Simulation summary

[DFT-r2SCAN] AgAs2O6 (space group C2/m, monoclinic) (remark: has imaginary modes; may be too low, without LO-TO splitting): phonon cut-off frequency ν_max = 761 1/cm